Computed values

Task: estimate the DFT-r2SCAN result for hexagonal Mg4RuPtGe2 in P-6m2, no. 187.
Answer: minimum Pt–Ge interatomic distance 2.48 Å, minimum Ru–Ge interatomic distance 2.48 Å, minimum Mg–Ge interatomic distance 2.87 Å and Mg–Mg nearest-neighbor distance 2.87 Å

Task: estimate the DFT-r2SCAN result for cubic Ba3SrMg in Pm-3m, no. 221.
Answer: average Bader charge of Ba 0.60 e, average Bader charge of Sr 0.02 e and average Bader charge of Mg -1.81 e

Q: What does DFT-r2SCAN give for monoclinic NbNi4Al in C2/m, no. 12?
A: The heat of formation is -0.33 eV per atom.

Task: estimate the DFT-r2SCAN result for Zr3Ru4Al in Pmmm.
Answer: R at λ = 450 nm 50 %, R at λ = 550 nm 48 %, R at λ = 633 nm 48 % and R at λ = 650 nm 48 %

Task: estimate the DFT-r2SCAN result for monoclinic ordered In0.3Ga0.7 in C2/m, no. 12.
Answer: Ga–Ga nearest-neighbor distance 2.55 Å and minimum In–Ga interatomic distance 2.84 Å

Q: What does DFT-r2SCAN give for FeNi14Ru in Amm2?
A: The iron 3d occupation number per atom is 6.6, the band center ε_3d − EF of occupied Fe states is -3.48 eV, the nickel 3d occupation number per atom is 8.8, the band center ε_3d − EF of occupied Ni states is -2.35 eV, the ruthenium 4d occupation number per atom is 7.5 and the band center ε_4d − EF of occupied Ru states is -3.08 eV.

Q: What does DFT-r2SCAN give for BaPd4Ag2 in I4/mmm?
A: The volume-normalised absorption cross-section of a small spherical particle in water over 400–700 nm is 17 μm²/μm³ and the volume-normalised absorption cross-section of a small spherical particle in water over 700–1350 nm is 7.4 μm²/μm³.

Q: What does r2SCAN+rVV10 give for Cs2NaLuBi2 in Ibam?
A: The ⟨V_Bader⟩(Cs) is 44.3 Å³, the ⟨V_Bader⟩(Na) is 11.4 Å³, the ⟨V_Bader⟩(Lu) is 20.3 Å³ and the ⟨V_Bader⟩(Bi) is 64.5 Å³.

Q: What does DFT-r2SCAN give for AgTa3S6 in P63/mcm?
A: The spectral width of the hyperbolic regime is 0.71 eV and the average interband contribution to Im(ε) in the 800–2500 nm range is 1.9.

Q: What does DFT-r2SCAN give for MgPd4Pt3 in C2/m?
A: The principal EFG component Vzz at the Mg site is 0.43 ×10²¹ V/m², the magnesium electric field gradient (EFG) asymmetry parameter is 0.33, the magnitude of the Mg quadrupole coupling constant is 2.06 MHz and the highest-frequency Mg NQR line is 0.607 MHz.

Task: estimate the DFT-r2SCAN result for ZrRhIrZn in F-43m.
Answer: orbital-resolved DOS at EF for Zr 4d (eV⁻¹ per Zr atom) 0.14, orbital-resolved DOS at EF for Rh 4d (eV⁻¹ per Rh atom) 0.14, orbital-resolved DOS at EF for Ir 5d (eV⁻¹ per Ir atom) 0.097 and orbital-resolved DOS at EF for Zn 3d (eV⁻¹ per Zn atom) 0.003

Task: estimate the r2SCAN+rVV10 result for La3AlS6 in Cmc21.
Answer: elastic stiffness C11 106 GPa, elastic stiffness C12 42.3 GPa, elastic stiffness C13 46.5 GPa, elastic stiffness C22 97.2 GPa, elastic stiffness C23 40.5 GPa and elastic stiffness C33 118 GPa